First-principles data

At the GGA-PBEsol level, HfRhNiSn [F-43m] shows a lattice parameter a of 6.330 Å, a calculated density of 12.01 g/cm³ and an average nearest-neighbor distance ⟨d_NN⟩ of 2.741 Å.
According to r2SCAN meta-GGA, Cs2NaInBr4 [P2/m] has an electron effective mass of 0.63 m_e.
According to vdW-DF3-opt2, MgOY3 [Pm-3m, no. 221] has a compression modulus of 73 GPa.
According to r2SCAN meta-GGA, GdAgTe2 [P-421m] (remark: doubtful: it includes the strain energy of another functional's geometry) has a formation enthalpy of -1.06 eV atom⁻¹.
According to PET-MAD-S 1.6 (machine-learned potential), Mg3Pd4Zn2 [P-3m1, no. 164] has an arithmetic mean of the Voigt and Reuss shear moduli of 30.89 GPa, an isotropic Young's modulus in the Voigt–Reuss–Hill (VRH) scheme of 83.89 GPa, a C11 of 172.8 GPa, a C12 of 80.47 GPa, a C13 of 54.63 GPa and a C33 of 163.6 GPa.
At the HISS+SOC level, AlBGa3N5 [R3m, no. 160] shows an electron effective mass of 0.32 m_e.
According to GGA-PBEsol, Au3FrS2 [P-3m1, no. 164] (remark: without LO-TO splitting) has a highest Γ-point phonon frequency of 339 cm-1.
According to r2SCAN meta-GGA, MgO4Zn3 [Cmmm, no. 65] (-0.8% strain applied along the [100] axis) has a strain energy per atom of 0.424 meV per atom and a uniaxial stress (+ tensile, − compressive) of -1.790 GPa.